Calculated properties

[binary-encounter-Bethe (BEB) theory on Hartree-Fock orbitals with an ωB97M-V threshold] gaseous SiH2Br, name: bromosilyl radical (remark: not checked against measurements): total electron-impact ionization cross section at 70 eV = 8.13 Å², total electron-impact ionization cross section at 100 eV = 7.51 Å², total electron-impact ionization cross section at 200 eV = 5.53 Å², total electron-impact ionization cross section at 500 eV = 3.05 Å², total electron-impact ionization cross section at 1000 eV = 1.80 Å²
[binary-encounter-Bethe (BEB) theory on Hartree-Fock orbitals with an ωB97M-V threshold] gaseous CoCl2(C2H4), name: dichloro(ethylene)cobalt (remark: not checked against measurements; Hartree-Fock's electronic state may differ from DFT's): total electron-impact ionization cross section at 70 eV = 13.7 Å², total electron-impact ionization cross section at 100 eV = 13.5 Å², total electron-impact ionization cross section at 200 eV = 10.9 Å², total electron-impact ionization cross section at 500 eV = 6.58 Å², total electron-impact ionization cross section at 1000 eV = 4.06 Å²
[binary-encounter-Bethe (BEB) theory on Hartree-Fock orbitals with an ωB97M-V threshold] gaseous RuMeCl, name: chloro(methyl)ruthenium (remark: not checked against measurements; Hartree-Fock's electronic state may differ from DFT's; a ground state's spin is unsure): total electron-impact ionization cross section at 70 eV = 11.0 Å², total electron-impact ionization cross section at 100 eV = 10.7 Å², total electron-impact ionization cross section at 200 eV = 8.50 Å², total electron-impact ionization cross section at 500 eV = 5.03 Å², total electron-impact ionization cross section at 1000 eV = 3.06 Å²
[binary-encounter-Bethe (BEB) theory on Hartree-Fock orbitals with an ωB97M-V threshold] gaseous FeS2, name: iron disulfide (remark: not checked against measurements; its ionization threshold is unsure; Hartree-Fock's electronic state may differ from DFT's; a ground state's spin is unsure; spin-contaminated): total electron-impact ionization cross section at 70 eV = 10.3 Å², total electron-impact ionization cross section at 100 eV = 9.70 Å², total electron-impact ionization cross section at 200 eV = 7.55 Å², total electron-impact ionization cross section at 500 eV = 4.46 Å², total electron-impact ionization cross section at 1000 eV = 2.73 Å²
[binary-encounter-Bethe (BEB) theory on Hartree-Fock orbitals with an ωB97M-V threshold] gaseous SiMeI3, name: triiodo(methyl)silane (remark: not checked against measurements): total electron-impact ionization cross section at 70 eV = 20.6 Å², total electron-impact ionization cross section at 100 eV = 18.9 Å², total electron-impact ionization cross section at 200 eV = 13.8 Å², total electron-impact ionization cross section at 500 eV = 7.62 Å², total electron-impact ionization cross section at 1000 eV = 4.50 Å²
[binary-encounter-Bethe (BEB) theory on Hartree-Fock orbitals with an ωB97M-V threshold] gaseous MoEtCl4, name: tetrachloro(ethyl)molybdenum (remark: not checked against measurements; Hartree-Fock's electronic state may differ from DFT's): total electron-impact ionization cross section at 70 eV = 21.4 Å², total electron-impact ionization cross section at 100 eV = 20.8 Å², total electron-impact ionization cross section at 200 eV = 16.4 Å², total electron-impact ionization cross section at 500 eV = 9.53 Å², total electron-impact ionization cross section at 1000 eV = 5.76 Å²
[binary-encounter-Bethe (BEB) theory on Hartree-Fock orbitals with an ωB97M-V threshold] gaseous SiMe(NH2), name: amido(methyl)silicon (remark: not checked against measurements): total electron-impact ionization cross section at 70 eV = 9.16 Å², total electron-impact ionization cross section at 100 eV = 8.70 Å², total electron-impact ionization cross section at 200 eV = 6.67 Å², total electron-impact ionization cross section at 500 eV = 3.81 Å², total electron-impact ionization cross section at 1000 eV = 2.29 Å²
[binary-encounter-Bethe (BEB) theory on Hartree-Fock orbitals with an ωB97M-V threshold] gaseous YMe3, name: trimethylyttrium (remark: not checked against measurements; Hartree-Fock's electronic state may differ from DFT's): total electron-impact ionization cross section at 70 eV = 15.1 Å², total electron-impact ionization cross section at 100 eV = 14.4 Å², total electron-impact ionization cross section at 200 eV = 11.1 Å², total electron-impact ionization cross section at 500 eV = 6.35 Å², total electron-impact ionization cross section at 1000 eV = 3.81 Å²
[binary-encounter-Bethe (BEB) theory on Hartree-Fock orbitals with an ωB97M-V threshold] gaseous RuMe(CO)2, name: dicarbonyl(methyl)ruthenium (remark: not checked against measurements; Hartree-Fock's electronic state may differ from DFT's): total electron-impact ionization cross section at 70 eV = 13.3 Å², total electron-impact ionization cross section at 100 eV = 13.4 Å², total electron-impact ionization cross section at 200 eV = 11.1 Å², total electron-impact ionization cross section at 500 eV = 6.81 Å², total electron-impact ionization cross section at 1000 eV = 4.20 Å²
[binary-encounter-Bethe (BEB) theory on Hartree-Fock orbitals with an ωB97M-V threshold] gaseous SnFI, name: fluoroiodotin (remark: not checked against measurements): total electron-impact ionization cross section at 70 eV = 9.71 Å², total electron-impact ionization cross section at 100 eV = 9.07 Å², total electron-impact ionization cross section at 200 eV = 6.85 Å², total electron-impact ionization cross section at 500 eV = 3.91 Å², total electron-impact ionization cross section at 1000 eV = 2.34 Å²
[binary-encounter-Bethe (BEB) theory on Hartree-Fock orbitals with an ωB97M-V threshold] gaseous AlCl, name: aluminium monochloride (remark: not checked against measurements): total electron-impact ionization cross section at 70 eV = 6.65 Å², total electron-impact ionization cross section at 100 eV = 6.10 Å², total electron-impact ionization cross section at 200 eV = 4.46 Å², total electron-impact ionization cross section at 500 eV = 2.45 Å², total electron-impact ionization cross section at 1000 eV = 1.45 Å²
[binary-encounter-Bethe (BEB) theory on Hartree-Fock orbitals with an ωB97M-V threshold] gaseous Ge(OAc)2, name: bis(acetato)germanium (remark: not checked against measurements): total electron-impact ionization cross section at 70 eV = 15.9 Å², total electron-impact ionization cross section at 100 eV = 16.1 Å², total electron-impact ionization cross section at 200 eV = 13.5 Å², total electron-impact ionization cross section at 500 eV = 8.26 Å², total electron-impact ionization cross section at 1000 eV = 5.09 Å²
[binary-encounter-Bethe (BEB) theory on Hartree-Fock orbitals with an ωB97M-V threshold] gaseous Sn(OH)(OiPr), name: hydroxo(isopropoxo)tin (remark: not checked against measurements): total electron-impact ionization cross section at 70 eV = 14.6 Å², total electron-impact ionization cross section at 100 eV = 14.4 Å², total electron-impact ionization cross section at 200 eV = 11.6 Å², total electron-impact ionization cross section at 500 eV = 6.86 Å², total electron-impact ionization cross section at 1000 eV = 4.18 Å²
[binary-encounter-Bethe (BEB) theory on Hartree-Fock orbitals with an ωB97M-V threshold] gaseous WClBr3, name: tribromochlorotungsten (remark: not checked against measurements; Hartree-Fock's electronic state may differ from DFT's): total electron-impact ionization cross section at 70 eV = 18.5 Å², total electron-impact ionization cross section at 100 eV = 17.6 Å², total electron-impact ionization cross section at 200 eV = 13.5 Å², total electron-impact ionization cross section at 500 eV = 7.69 Å², total electron-impact ionization cross section at 1000 eV = 4.60 Å²
[binary-encounter-Bethe (BEB) theory on Hartree-Fock orbitals with an ωB97M-V threshold] gaseous GeF(dmamp), name: (1-dimethylamino-2-methyl-2-propoxo)fluorogermanium (remark: not checked against measurements): total electron-impact ionization cross section at 70 eV = 21.8 Å², total electron-impact ionization cross section at 100 eV = 21.7 Å², total electron-impact ionization cross section at 200 eV = 17.7 Å², total electron-impact ionization cross section at 500 eV = 10.6 Å², total electron-impact ionization cross section at 1000 eV = 6.51 Å²
[binary-encounter-Bethe (BEB) theory on Hartree-Fock orbitals with an ωB97M-V threshold] gaseous HfF(NMe2)3, name: tris(dimethylamido)fluorohafnium (remark: not checked against measurements; Hartree-Fock's electronic state may differ from DFT's): total electron-impact ionization cross section at 70 eV = 27.2 Å², total electron-impact ionization cross section at 100 eV = 27.0 Å², total electron-impact ionization cross section at 200 eV = 21.9 Å², total electron-impact ionization cross section at 500 eV = 13.1 Å², total electron-impact ionization cross section at 1000 eV = 7.98 Å²
[binary-encounter-Bethe (BEB) theory on Hartree-Fock orbitals with an ωB97M-V threshold] gaseous Ga(OH)2, name: dihydroxogallium (remark: not checked against measurements): total electron-impact ionization cross section at 70 eV = 6.21 Å², total electron-impact ionization cross section at 100 eV = 6.35 Å², total electron-impact ionization cross section at 200 eV = 5.52 Å², total electron-impact ionization cross section at 500 eV = 3.60 Å², total electron-impact ionization cross section at 1000 eV = 2.31 Å²
[binary-encounter-Bethe (BEB) theory on Hartree-Fock orbitals with an ωB97M-V threshold] gaseous MoO2Cl(NEtMe), name: chloro(ethylmethylamido)dioxomolybdenum (remark: not checked against measurements; Hartree-Fock's electronic state may differ from DFT's): total electron-impact ionization cross section at 70 eV = 18.1 Å², total electron-impact ionization cross section at 100 eV = 18.2 Å², total electron-impact ionization cross section at 200 eV = 15.0 Å², total electron-impact ionization cross section at 500 eV = 9.09 Å², total electron-impact ionization cross section at 1000 eV = 5.58 Å²
[binary-encounter-Bethe (BEB) theory on Hartree-Fock orbitals with an ωB97M-V threshold] gaseous AlBr3(NCMe), name: (acetonitrile)tribromoaluminium (remark: not checked against measurements): total electron-impact ionization cross section at 70 eV = 20.5 Å², total electron-impact ionization cross section at 100 eV = 19.3 Å², total electron-impact ionization cross section at 200 eV = 14.6 Å², total electron-impact ionization cross section at 500 eV = 8.28 Å², total electron-impact ionization cross section at 1000 eV = 4.95 Å²
[binary-encounter-Bethe (BEB) theory on Hartree-Fock orbitals with an ωB97M-V threshold] gaseous AlH3(PMe3), name: trihydrido(trimethylphosphine)aluminium (remark: not checked against measurements): total electron-impact ionization cross section at 70 eV = 16.7 Å², total electron-impact ionization cross section at 100 eV = 15.8 Å², total electron-impact ionization cross section at 200 eV = 11.9 Å², total electron-impact ionization cross section at 500 eV = 6.75 Å², total electron-impact ionization cross section at 1000 eV = 4.03 Å²
[binary-encounter-Bethe (BEB) theory on Hartree-Fock orbitals with an ωB97M-V threshold] gaseous GeMe3(OPh), name: trimethyl(phenoxy)germane (remark: not checked against measurements): total electron-impact ionization cross section at 70 eV = 25.4 Å², total electron-impact ionization cross section at 100 eV = 24.8 Å², total electron-impact ionization cross section at 200 eV = 19.7 Å², total electron-impact ionization cross section at 500 eV = 11.5 Å², total electron-impact ionization cross section at 1000 eV = 6.98 Å²
[binary-encounter-Bethe (BEB) theory on Hartree-Fock orbitals with an ωB97M-V threshold] gaseous GeMe(CF3), name: methyl(trifluoromethyl)germanium (remark: not checked against measurements): total electron-impact ionization cross section at 70 eV = 9.92 Å², total electron-impact ionization cross section at 100 eV = 10.1 Å², total electron-impact ionization cross section at 200 eV = 8.54 Å², total electron-impact ionization cross section at 500 eV = 5.32 Å², total electron-impact ionization cross section at 1000 eV = 3.32 Å²
[binary-encounter-Bethe (BEB) theory on Hartree-Fock orbitals with an ωB97M-V threshold] gaseous FeBr2(CO)4, name: dibromotetracarbonyliron (remark: not checked against measurements; Hartree-Fock's electronic state may differ from DFT's): total electron-impact ionization cross section at 70 eV = 21.4 Å², total electron-impact ionization cross section at 100 eV = 21.1 Å², total electron-impact ionization cross section at 200 eV = 17.3 Å², total electron-impact ionization cross section at 500 eV = 10.5 Å², total electron-impact ionization cross section at 1000 eV = 6.52 Å²
[binary-encounter-Bethe (BEB) theory on Hartree-Fock orbitals with an ωB97M-V threshold] gaseous WO2, name: tungsten dioxide (remark: not checked against measurements; Hartree-Fock's electronic state may differ from DFT's; spin-contaminated): total electron-impact ionization cross section at 70 eV = 7.18 Å², total electron-impact ionization cross section at 100 eV = 7.19 Å², total electron-impact ionization cross section at 200 eV = 6.02 Å², total electron-impact ionization cross section at 500 eV = 3.72 Å², total electron-impact ionization cross section at 1000 eV = 2.30 Å²